{"formula": "triclinic Rb2I2BrCl", "sg": "P-1", "case": "(2+2) SL", "xc": "N12", "mh* (harmonic average over directions) [m₀]": 2.501}
{"formula": "rhombohedral ScFBrI", "sg": "R3m", "xc": "r²SCAN+rVV10", "remark": "doubtful", "mh* (harmonic average over directions) [m₀]": 0.605}
{"formula": "hexagonal Ga5C3N", "sg": "P63mc", "xc": "r²SCAN", "mh* (harmonic average over directions) [m₀]": 0.458}
{"formula": "In2PbBr6", "sg": "R3", "xc": "DFT-LDA", "mh* (harmonic average over directions) [m₀]": 0.931, "isotropic shear modulus μ (Hill approximation) [GPa]": 5.27, "VRH-averaged elastic modulus E [GPa]": 13.60, "elastic stiffness constant C11 [GPa]": 19.68, "elastic stiffness constant C12 [GPa]": 6.14}
{"formula": "triclinic Al2Cl2I3Br", "sg": "P1", "xc": "HSE06+D3(BJ)", "mh* (harmonic average over directions) [m₀]": 1.401, "isotropic shear modulus μ (Hill approximation) [GPa]": 10.31, "VRH-averaged elastic modulus E [GPa]": 26.32, "maximum zone-centre phonon frequency ω_max of the modelled cell [cm-1]": 380.8, "energy of mixing ΔE_mix (reference states: AlClBr2 and AlClI2, both in space group P1) [meV/atom]": 9.864, "Voigt-Reuss-Hill Poisson ratio ν_VRH": 0.276}
{"formula": "tetragonal CsLiZnTe2", "sg": "I-4m2", "xc": "rSCAN", "mh* (harmonic average over directions) [m₀]": 0.496}
{"formula": "tetragonal Rb2SeCl4I2", "sg": "I4/m", "xc": "GGA-PBEsol", "remark": "doubtful", "mh* (harmonic average over directions) [m₀]": 1.100}
{"formula": "CdIn2SiO6", "sg": "R-3", "xc": "PBEsol+D3", "mh* (harmonic average over directions) [m₀]": 1.681}